Computed values

[r2SCAN+rVV10 with HSE06 band edges] cristobalite-like germanium(IV) selenide (I-42d), bromine at the selenium position (remark: such peaks were too low in GaN; this method missed its lab check on levels): emission maximum assuming radiative hole capture by a center of charge -1 = 0.97 eV
[r2SCAN with HSE06 band edges] α-Si3N4 (P31c), Pb on Si's site, on the 6c site with 4 N neighbours at a mean 1.74 Å (remark: such peaks were too low in GaN): photoluminescence peak energy for radiative recombination of a conduction-band electron with the defect in charge state -1 = 2.33 eV
[r2SCAN with HSE06 band edges] ZnInGaO4 (R3m), Bi on Zn's site (remark: such peaks were too low in GaN): photoluminescence peak energy for radiative recombination of a conduction-band electron with the defect in charge state +2 = 1.23 eV
[r2SCAN with HSE06 band edges] ordered Sc0.125Al0.875N (Cm), chromium at the scandium position, ordered phase of the alloy (remark: such peaks were too low in GaN; this method missed its lab check on levels): emission maximum assuming radiative hole capture by a center of charge 0 = 2.45 eV
[r2SCAN with HSE06 band edges + a polaron self-interaction correction] magnesium aluminium oxide spinel, boron at the aluminum position (remark: such peaks were too low in GaN): photoluminescence peak energy for radiative recombination of a conduction-band electron with the defect in charge state +1 = 3.81 eV
[r2SCAN with HSE06 band edges + a polaron self-interaction correction] sinoite (disilicon dinitride oxide), bismuth at the silicon position (remark: a charge may not be stable; such peaks were too low in GaN; this method missed its lab check on levels): photoluminescence peak energy for radiative recombination of a conduction-band electron with the defect in charge state 0 = 2.75 eV
[r2SCAN with HSE06 band edges] monoclinic hafnium dioxide, interstitial tantalum (remark: a lower state may be missing; an unsure finite-size correction; such peaks were too low in GaN): emission maximum assuming radiative hole capture by a center of charge +3 = 1.93 eV
[r2SCAN with HSE06 band edges] ordered Hf0.5Zr0.5O2 (Cmmm), interstitial nitrogen (remark: a lower state may be missing; a charge may not be stable; such peaks were too low in GaN): photoluminescence peak energy for radiative recombination of a conduction-band electron with the defect in charge state 0 = 1.19 eV
[r2SCAN with HSE06 band edges] hexagonal lanthanum(III) oxide, niobium at the lanthanum position (remark: such peaks were too low in GaN): emission maximum assuming radiative hole capture by a center of charge +1 = 2.63 eV
[r2SCAN with HSE06 band edges] rutile titanium(IV) oxide, palladium at the titanium position (remark: a charge may not be stable; such peaks were too low in GaN): emission maximum assuming radiative hole capture by a center of charge -1 = 1.24 eV
[r2SCAN with HSE06 band edges + a polaron self-interaction correction] corundum-type gallia, yttrium at the gallium position (remark: such peaks were too low in GaN): photoluminescence peak energy for radiative recombination of a conduction-band electron with the defect in charge state +1 = 2.47 eV
[r2SCAN with HSE06 band edges] bixbyite indium sesquioxide, silicon at the oxygen position (remark: an unsure finite-size correction; such peaks were too low in GaN): emission maximum assuming radiative hole capture by a center of charge +4 = 0.64 eV
[r2SCAN with HSE06 band edges] GaAl7N8 (Cm), As on Ga's site, an ordered alloy (remark: such peaks were too low in GaN): emission maximum assuming radiative hole capture by a center of charge 0 = 1.79 eV
[r2SCAN with HSE06 band edges] m-zirconium oxide, vanadium at the zirconium position (remark: such peaks were too low in GaN; this method missed its lab check on levels): emission maximum assuming radiative hole capture by a center of charge -1 = 1.91 eV
[r2SCAN+rVV10 with HSE06 band edges] 2H-MoSe2 (P63/mmc), B on Se's site (remark: such peaks were too low in GaN): photoluminescence peak energy for radiative recombination of a conduction-band electron with the defect in charge state 0 = 1.00 eV
[r2SCAN with HSE06 band edges] 4H-carborundum (P63mc), ruthenium at the silicon position, 2b site, CN = 4 (C), d_avg = 1.89 Å (remark: such peaks were too low in GaN): photoluminescence peak energy for radiative recombination of a conduction-band electron with the defect in charge state +1 = 1.98 eV